Calculated properties

Formula & Space group & Case & Method & Remark & Result \\
\hline
TaW$_{4}$Mo$_{4}$ & I4/mmm, No. 139 & (100)-oriented surface, 14.2 Å film & PET-OMat-S (machine-learned potential) & - & specific surface energy 3.51 J/m^2 \\
Ag9Cu & P2/m & - & HISS & - & cell volume per atom 17.2 Å^3/atom \\
IrCoPbO6 & P312 & neutral O vacancy, 27-atom cell & r²SCAN & doubtful: the cells may be in different spin or electronic states, so their differences needn't come from the stated change & cell spin magnetic moment 5.614 μB \\
TiTa & P4/mmm, No. 123 & (110)-oriented surface, 8.2 Å film & PBEsol & - & specific surface energy 2.19 J/m^2 \\
RuCo$_{8}$ & I4/mmm, No. 139 & - & MACE-MPA-0 (machine-learned potential) & - & Hill shear modulus 106.3 GPa; Hill-averaged Young's modulus 271.3 GPa; single-crystal elastic constant C11 366.7 GPa; single-crystal elastic constant C12 84.32 GPa; single-crystal elastic constant C13 153.9 GPa; single-crystal elastic constant C33 295.1 GPa \\
In3AlP2Sb2 & Pm & Sn substituting for In (site 3 of 3), 1 in 12 & HSE06 & doubtful: it includes the strain energy of another functional's geometry & ΔE$_{sub}$ 1.30 eV \\
V$_{3}$WCr & C2/m, No. 12 & - & PET-OMat-S (machine-learned potential) & - & cell volume per atom 13.6 Å^3/atom \\
Fe$_{4}$Co$_{4}$Ni$_{5}$ & I4/m, No. 87 & (100)-oriented surface, 13.4 Å film & r²SCAN & - & near-Fermi-level density of states (DOS, window half-width ≈ 0.2 eV) 0.592 states/eV per atom; near-E$_{F}$ spin polarization -49.43 %; largest local spin magnetic moment μ$_{spin}$ 3.329 μB \\